Calculated properties

According to DD-RSH-CAM, Pd substituting for Ta in B-ditantalum pentoxide (remark: a charge may not be stable; a further charge may be stable) has a lowest stable charge state of -5 e.
According to rev-vdW-DF2//r2SCAN+rVV10, the ligand transfer F* + AlCl(CH3)2 → Cl* + AlF(CH3)2, which hands Cl to a top Al atom (originally bonded to 6 F; already with 1 Cl in place of as many F) on α-AlF3(01-12) at its sixfold site (1.92 nm² cell) (remark: not checked against measurements) has an adsorption energy before reaction (negative if bound) of -1.92 eV.
At the rev-vdW-DF2 level, AlCl3 adsorbed on Al-terminated Al3Ta(110) precovered with 8.6 CH3 per nm² (1.4 nm² cell) (remark: an adsorbed state may be short-lived; the layer has a lower arrangement that the search missed) shows a q_Bader(ads) of -0.04 e, an adsorption-induced work function change of 0.94 eV and a largest harmonic frequency of the adsorbed species of 548 cm⁻¹.
At the DD-PBE0 on HSE06 geometries level, Al substituting for Hf neighboring Y substituting for Zr in ordered Hf0.5Zr0.5O2 (Pc, No. 7) (polar orthorhombic phase, Hf and Zr in alternate (001) planes, charge -1, spin 1/2, about C1 symmetry, nucleus: O with 1 Al at 1.98 Å, 1 Hf at 2.05 Å and 1 Zr at 2.21 Å, 2.47 Å from the atom with the most spin) (remark: this charge is never the stable one) shows a ¹⁷O hyperfine coupling (Axx + Ayy + Azz)/3 of -22.8 MHz, an anisotropic part b of the ¹⁷O hyperfine interaction (A∥ = a_iso + 2b) of -19.7 MHz, an electric quadrupole interaction constant eQV_zz/h of O-17 of -1.50 MHz and a Voronoi atomic spin population ρ of 0.117 electrons.
According to rev-vdW-DF2, the reaction Co(tmeda)Cl2* → Co(CH3N(CH3)CH2CHN(CH3)CH3)Cl2* + H* on Si-terminated CoSi2(111) (tmeda: tetramethylethylenediamine) (remark: this method puts whole depositions too far uphill; a bond is so stretched that an adsorbate may be little more than its pieces) has a reaction energy with each species adsorbed separately of -0.25 eV.
According to rev-vdW-DF2, an ordered monolayer of the sulfonic acid C18H38O3S (R-SO3H → RSO3* + H*, R = octadecyl, H* on a surface anion) on bare tetragonal SrTiO3(001), TiO2-ended (Γ = 2.2 molecules nm⁻², 2/cell) (remark: this kind of calculation missed its lab check; such changes were mostly too negative) has a work function shift relative to the uncoated surface, from the vacuum potential step in the absence of band bending of -0.13 eV.
At the DFT-HSE06 level, N on O's site next to interstitial Zn in wurtzite ZnO (P63mc) (in its lowest form at each charge) (remark: not checked against measurements) shows a hydrostatic strain-induced shift in formation energy for charge state q = +1 at ΔV/V = -1.5%, with EF at the valence band maximum of 186 meV, a hydrostatic strain-induced shift in formation energy for charge state q = +1 at ΔV/V = +1.5%, with EF at the valence band maximum of -182 meV, a strain-induced shift in formation energy under -2% in-plane biaxial strain on (001), q = +1, EF = E_VBM of 249 meV, a strain-induced shift in formation energy under +2% in-plane biaxial strain on (001), q = +1, EF = E_VBM of -250 meV, a change in defect formation energy at -1% strain under uniaxial stress along [100] for charge state +1, most favorable orientation, Fermi level at the VBM of 34 meV and a change in defect formation energy at +1% strain under uniaxial stress along [100] for charge state +1, most favorable orientation, Fermi level at the VBM of -42 meV.
At the r2SCAN+rVV10 level, the reaction Ge-Se + HBr → Ge-Br + H-Se of one molecule with one Ge-Se bond in GeSe2 with an amorphous structure (reactant state with the molecule at the site, one scissile bond of 2.39 Å picked for a low-energy TS, attacked Ge centre bearing 4 Se, departing Se bearing 2 Ge at 103° to the scissile bond) (remark: a learned potential made the glass) shows a q_Bader(attacked Ge) of 0.95 e, a Bader charge on the leaving Se atom of -0.51 e, a Bader charge on the Br atom of the molecule of -0.21 e and a net atomic charge of the transferred H from Bader analysis of 0.17 e.
According to r2SCAN+rVV10, lithium and hafnium co-doped GaN, hexagonal BN-like polymorph with planarity enforced, 12.5% and 25% of cation sites respectively (0 GPa, Ga30Hf12Li6N48 quasirandom supercell, single configuration) (remark: not checked against measurements) has an energy difference from the wurtzite phase, E − E_wurtzite of 145.3 meV per formula unit.
According to rev-vdW-DF2, an adlayer of CH3 on Al/Cu-terminated θ-CuAl2(101) (1.41 nm² cell) (remark: not checked against measurements; at best metastable in rev-vdW-DF2) has a mean adsorption energy per adsorbate at 8.5 per nm² (negative values mean binding) of -1.91 eV and a mean adsorption energy per adsorbate at 9.9 per nm² (negative values mean binding) of -1.80 eV.
At the PBEsol on HSE06 geometries level, Al substituting for La neighboring the O self-interstitial in hexagonal lanthanum sesquioxide (charge +1, spin 1/2, about C1 symmetry, nucleus: O with 1 O at 1.34 Å and 3 La at 2.57 to 3.18 Å, part of the defect and with the most spin) shows a ¹⁷O hyperfine coupling (Axx + Ayy + Azz)/3 of -24.5 MHz, an anisotropic part b of the ¹⁷O hyperfine interaction (A∥ = a_iso + 2b) of -80.7 MHz, an electric quadrupole interaction constant eQV_zz/h of O-17 of 14.0 MHz and a Voronoi atomic spin population ρ of 0.459 electrons.
At the r2SCAN on HSE06 geometries level, Fe substituting for Ga neighboring Zn substituting for Ga in beta-gallium sesquioxide (C2/m, No. 12) (charge +2, spin 3, on the Ga site with 4 O at a mean 1.84 Å and the Ga site with 6 O at a mean 2.00 Å, about C1 symmetry, nucleus: O with 2 Ga at 1.90 to 2.03 Å and 1 Zn at 1.98 Å, 3.63 Å from the atom with the most spin) (remark: the ground state is unsure) shows an electric quadrupole interaction constant eQV_zz/h of O-17 of -6.91 MHz and a Voronoi atomic spin population ρ of 0.596 electrons.
According to ωB97M-V/C-PCM//B3LYP-D4, the aqueous cleavage of the Si-C bond of Si(OH)2-CH2 in the ring Si(OH)2CH2(SiH2CH2) (a cluster model of SiC or SiCO) by acid hydrolysis with H3O⁺ (3 additional explicit waters, 1 M etchant, alternative (not the lowest) path, dissociative mechanism) (remark: this method missed its lab check; rough, as a constrained structure stands in for a saddle; probably too high, as the hydronium must stay beside the bond) has an activation free energy at 25 °C (largest rise from the reactants or any earlier minimum) of 111.1 kJ mol⁻¹.
At the TASK level, substitutional N on an O site near the amorphous Al2O3/amorphous InGaZnO4 interface (at a depth of 6.6 Å in amorphous InGaZnO4 from interface 2) (remark: one site in one model; a metastable level in HSE06; includes a wider rearrangement of the stack; an unsure charge correction; its depth differs with its charge; the same calculation in HSE06 missed its lab check) shows a (+3/+2) charge transition level above the VBM of amorphous InGaZnO4 of 1.42 eV and a (+2/+1) charge transition level above the VBM of amorphous InGaZnO4 of 1.38 eV.
At the DFT-r2SCAN level, a H interstitial in cubic zinc monosulfide (charge -1, C2v symmetry, local vibrational mode: the 3rd highest of 3, a bend or wag of H across its bonds to Zn and Zn) shows a mode kinetic energy fraction on the defect H of 0.96 and an angle of the mode eigenvector to a ⟨110⟩ axis at the defect's hydrogen atom of 0 deg.
According to RPBE//rev-vdW-DF2, the reaction SiH2Cl2* → SiH2Cl* + Cl* on Ru/Si-terminated CsCl-type RuSi(110) precovered with 2.1 tmm per nm² (0.97 nm² cell, tmm: trimethylenemethane) (remark: the surface itself rearranges; the layer rearranges into a higher form than its reference, and a lower one may exist; an adsorbed state may be short-lived; it may split as it lands; the barrier may be far too high, as the path may not begin at the reactant's lowest pose) has an energy barrier for the surface reaction from the adsorbed initial state of 0.60 eV.
At the r2SCAN on HSE06 geometries level, C on Si's site next to Mg on Si's site in beta-Si3N4 (P63/m) (charge -1, spin 1/2, about C1 symmetry) shows a total spin population on the C atoms of 0.00 electrons, a total spin population on the Mg atoms of 0.00 electrons, a total spin population on the N atoms of 0.98 electrons and a total spin population on the Si atoms of 0.02 electrons.
At the DFT-PBEsol level, wurtzite GaN co-doped with Li (4.17% of cation sites) and Ta (4.17% of cation sites) (0 GPa, Ga44Li2Ta2N48 quasirandom supercell, single configuration) (remark: not checked against measurements) shows an ε11^S (static, ⊥ c) of 10.62 and an ε∥(0) for E ∥ c at fixed strain of 12.10.
At the ωB97M-V//r2SCAN+rVV10 level, the reaction H2O(g) → OH* + H* (dissociative adsorption; OH goes to the Ga atom and H to the As atom) at two bonded surface atoms (bare Ga and bare As) on clean (2×2)-reconstructed GaAs(111)A surface (1.66 nm² supercell) (remark: r2SCAN+rVV10 missed its lab check on barriers) shows an activation barrier from the adsorbed state of 1.45 eV, a transition-state energy relative to the separated reactants of 0.94 eV and a barrier for the reverse reaction of 1.13 eV.
According to rev-vdW-DF2, CH3CH(CH3)OH adsorbed on Mo(110) precovered with 1.1 PhMe per nm² (1.75 nm² cell) has a minimum bond length from adsorbed-species oxygen to surface molybdenum of 2.29 angstrom, a C–C bond length in the adsorbate of 1.51 angstrom and a length of the C–O bond in the adsorbed state of 1.47 angstrom.
At the DFT-PBEsol level, the band of the antisymmetric Al-O stretch of O bonded to three Al (the lower in wavenumber of 2 such; one mode per cell) at the reacting site after the step MoO2Cl2 → MoOCl2* + O* on uncovered (111) face of aluminum (1.1 nm² surface cell) (remark: the product may have lower forms) shows an average bond length for the stretching mode of 1.845 angstrom.
According to B2GP-PLYP-D3(BJ)//ωB97X-D3(BJ), gaseous CoH(CO)2 (name: dicarbonylhydridocobalt) (remark: not checked against measurements; the double hybrid and the other functionals disagree; spin-contaminated; this method's vertical and adiabatic electronic energies are in an impossible order, so at least one is poor) has an EA (adiabatic) of 0.46 eV.
According to DFT-r2SCAN, Sb substituting for Ti in hexagonal Ti2AlC (P63/mmc, No. 194) (remark: not checked against measurements) has a solution energy of Sb relative to bulk Sb and bulk Ti of 4.36 eV.
According to PW6B95-D3(BJ)//ωB97X-D3(BJ), the gas-phase ligand exchange Ir(acac)(cod) + AlI3 → Ir(cod)I + Al(acac)I2 (acac: acetylacetonate, cod: 1,5-cyclooctadiene) (remark: not checked against measurements) has an enthalpy change at 298 K from the separated reactants to the singlet activated complex of step 2 of 2 of -134.6 kJ mol⁻¹.